First-principles data

| compound | symmetry | case | lab value | theory | calculated bandgap energy [eV] |
|---|---|---|---|---|---|
| W₂SiGe₃ | Amm2 | - | - | M06-SX | 0.00 |
| CaAuBi | P6₃mc | - | - | N12-SX | 0.00 |
| SrAgBiS3 | P21/m | - | - | vdW-DF3-opt1 | 1.01 |
| AgCuIn₂ | P6̄m2 | - | - | HSE12 | 0.00 |
| PbZnSeTe | - | 2D sheet, two monolayers stacked with a 180° twist, selenium over hollow sites | - | r2SCAN+D3(BJ) | 1.28 |
| Hf₄InGaC₂ | R3̄m | (2,2) superlattice | - | DFT-PBEsol | 0.00 |
| IrGeP | Pmn2₁ | - | - | WC | 0.00 |
| CuAgP2N4 | I-4 | 1 + 1 superlattice | - | DD-RSH-CAM | 4.39 |
| fluorite calcium fluoride | - | - | band gap = 12.5 eV | DD-PBE0 | 12.53 |
| Nb2IrPtSi2 | P21/c | 2 + 2 superlattice | - | DFT (r2SCAN) | 0.00 |
| CsGeClBr₂ | P4mm | - | - | hybrid DFT (HSE06) | 1.00 |
| Hf₂Ni₈AgHg | P4̄m2 | (1,1) superlattice | - | DFT (LDA) | 0.00 |